r²SCAN with the gap of G₀W₀@r²SCAN, with independent particles gives cubic magnesium silicide in Fm-3m (gap: G0W0) a highest principal refractive index n_max (λ → ∞) of 3.56 and a Wemple–DiDomenico oscillator energy of 3.5 eV. r²SCAN with the gap of HSE06, with independent particles predicts that CaLa4Si3O13 in P63 has a highest principal refractive index n_max (λ → ∞) of 1.83 and a Wemple–DiDomenico oscillator energy of 11.5 eV. r²SCAN with the gap of HSE06, with independent particles predicts that tetragonal Li6TaNbTe8 in P-4m2 has a highest principal refractive index n_max (λ → ∞) of 2.26 and a Wemple–DiDomenico oscillator energy of 4.7 eV. r²SCAN with the gap of HSE06, with independent particles predicts that monoclinic Ba2LaTaO6 in C2/m has a highest principal refractive index n_max (λ → ∞) of 2.03 and a Wemple–DiDomenico oscillator energy of 9.3 eV. r²SCAN with the gap of HSE06, with independent particles gives anti-Ruddlesden–Popper Ca4As2O in I4/mmm a highest principal refractive index n_max (λ → ∞) of 2.62 and a Wemple–DiDomenico oscillator energy of 4.4 eV. r²SCAN with the gap of HSE06, with independent particles gives orthorhombic Ca2La2O5 in Cmce a highest principal refractive index n_max (λ → ∞) of 2.02 and a Wemple–DiDomenico oscillator energy of 9.5 eV. r²SCAN+rVV10 with the gap of HSE06, with independent particles gives tetragonal CaPbTe2 in I41/amd a highest principal refractive index n_max (λ → ∞) of 3.56 and a Wemple–DiDomenico oscillator energy of 3.0 eV. r²SCAN with the gap of HSE06, with independent particles predicts that orthorhombic La4Ga6O15 in Ima2 has a highest principal refractive index n_max (λ → ∞) of 1.92 and a Wemple–DiDomenico oscillator energy of 10.3 eV.